Computed values

We ran DFT-r2SCAN on TiNb₆V (space group Cmmm) and found that its nearest neighbours (Nb–V) is 2.78 Å, its nearest neighbours (Nb–Nb) is 2.81 Å and its nearest neighbours (Ti–Nb) is 2.85 Å.
We ran r2SCAN+rVV10 on Y₇CoI₁₂ (space group R-3) and found that its nearest neighbours (Y–Co) is 2.60 Å and its nearest neighbours (Y–I) is 3.03 Å.
We ran DFT-r2SCAN on Ti3Sb (space group I4/mcm) and found that its nearest neighbours (Ti–Ti) is 2.62 Å and its nearest neighbours (Ti–Sb) is 2.75 Å.
We ran DFT-r2SCAN on Sc₄BSeS₂ (space group I-4m2) and found that its nearest neighbours (Sc–B) is 2.36 Å, its nearest neighbours (Sc–S) is 2.58 Å and its nearest neighbours (Sc–Se) is 2.62 Å.
We ran DFT-r2SCAN on CaGa₄S₇ (space group Pmn2₁) and found that its nearest neighbours (Ga–S) is 2.24 Å and its nearest neighbours (Ca–S) is 2.76 Å.
We ran r2SCAN+rVV10 on Na2Au2ThTe4 (space group C2/m) and found that its nearest neighbours (Au–Te) is 2.75 Å, its nearest neighbours (Th–Te) is 3.14 Å and its nearest neighbours (Na–Te) is 3.17 Å.
We ran r2SCAN+rVV10 on CsAgMgBr₄ (space group P2₁/m) and found that its nearest neighbours (Mg–Br) is 2.46 Å, its nearest neighbours (Ag–Br) is 2.67 Å and its nearest neighbours (Cs–Br) is 3.48 Å.
We ran DFT-r2SCAN on YZr₂Ag (space group P4mm) and found that its nearest neighbours (Zr–Ag) is 2.99 Å, its nearest neighbours (Zr–Zr) is 3.13 Å and its nearest neighbours (Y–Ag) is 3.17 Å.
When ScTaNi₂Sn₂ (space group R3m) is calculated with DFT-r2SCAN, the nearest neighbours (Ta–Ni) is 2.48 Å, the nearest neighbours (Ni–Sn) is 2.53 Å and the nearest neighbours (Sc–Ni) is 2.63 Å.
When SrPd₂In₂ (space group Pnma) is calculated with DFT-r2SCAN, the nearest neighbours (Pd–In) is 2.66 Å and the nearest neighbours (Sr–Pd) is 3.08 Å.
We ran r2SCAN+rVV10 on C15H17NO4 (space group P-1) and found that its nearest neighbours (H–O) is 0.99 Å, its nearest neighbours (H–N) is 1.03 Å, its nearest neighbours (C–H) is 1.08 Å, its nearest neighbours (C–O) is 1.26 Å and its nearest neighbours (C–C) is 1.39 Å.
When C₂H₂N₁₀Rb₂ (space group P2₁/c) is calculated with r2SCAN+rVV10, the nearest neighbours (N–H) is 1.02 Å, the nearest neighbours (N–N) is 1.30 Å, the nearest neighbours (C–N) is 1.33 Å and the nearest neighbours (Rb–N) is 2.95 Å.
We ran r2SCAN+rVV10 on K₂CePd₃S₆ (space group Fmmm) and found that its nearest neighbours (Pd–S) is 2.34 Å, its nearest neighbours (Ce–S) is 2.74 Å and its nearest neighbours (K–S) is 3.17 Å.
We ran DFT-r2SCAN on BaOsGa3 (space group Pm-3m) and found that its nearest neighbours (Os–Ga) is 2.42 Å and its nearest neighbours (Ba–Ga) is 3.43 Å.
We ran r2SCAN+rVV10 on Sn₆SbTe₃Se₂ (space group C2/m) and found that its nearest neighbours (Sn–Se) is 2.99 Å, its nearest neighbours (Sn–Sb) is 3.03 Å and its nearest neighbours (Sn–Te) is 3.09 Å.
We ran DFT-r2SCAN on Pd₈Sb₂Te (space group C2/m) and found that its nearest neighbours (Pd–Sb) is 2.62 Å and its nearest neighbours (Pd–Te) is 2.67 Å.
When Hf₃ZrC₂ (space group R-3m) is calculated with DFT-r2SCAN, the nearest neighbours (Hf–C) is 2.26 Å and the nearest neighbours (Zr–C) is 2.30 Å.
When La₂Cu₂SnGe (space group P-6m2) is calculated with DFT-r2SCAN, the nearest neighbours (Cu–Ge) is 2.56 Å, the nearest neighbours (Cu–Sn) is 2.56 Å and the nearest neighbours (La–Ge) is 3.25 Å.
We ran r2SCAN+rVV10 on Rb₃UPu₂Se₆ (space group C2/m) and found that its nearest neighbours (U–Se) is 2.94 Å, its nearest neighbours (Pu–Se) is 2.95 Å and its nearest neighbours (Rb–Se) is 3.43 Å.
When Li4RaP2 (space group R-3m) is calculated with DFT-r2SCAN, the nearest neighbours (Li–P) is 2.54 Å and the nearest neighbours (Ra–P) is 3.46 Å.
We ran r2SCAN+rVV10 on BaAg₂SiTeS₃ (space group Cm) and found that its nearest neighbours (Si–S) is 2.12 Å, its nearest neighbours (Si–Te) is 2.51 Å, its nearest neighbours (Ag–S) is 2.53 Å and its nearest neighbours (Ba–S) is 3.26 Å.
When Y2Ni2Sn3 (space group Cmcm) is calculated with DFT-r2SCAN, the nearest neighbours (Ni–Sn) is 2.60 Å, the nearest neighbours (Y–Ni) is 2.84 Å and the nearest neighbours (Y–Sn) is 3.10 Å.
We ran r2SCAN+rVV10 on Ba2CdAsP (space group Cmc21) and found that its nearest neighbours (Cd–P) is 2.67 Å, its nearest neighbours (Cd–As) is 2.87 Å and its nearest neighbours (Ba–P) is 3.12 Å.
When Ba6Bi2NSe (space group P21/c) is calculated with r2SCAN+rVV10, the nearest neighbours (Ba–N) is 2.73 Å, the nearest neighbours (Ba–Se) is 3.18 Å and the nearest neighbours (Ba–Bi) is 3.51 Å.